Calculated properties

Al4P3Bi (space group Amm2) was studied in r2SCAN (remark: without LO-TO splitting), where its highest zone-center phonon equals 432 cm⁻¹.
Al3BiLa2O9 (space group P-3m1, #164) was studied in PBE, where its elastic constant C33 equals 384.0 GPa, its elastic constant C44 equals 106.2 GPa, its Poisson's ratio (Hill average) equals 0.239, its longitudinal speed of sound in a polycrystal equals 7.005 km/s, its transverse speed of sound in a polycrystal equals 4.104 km/s and its elastic Debye temperature equals 608.6 K.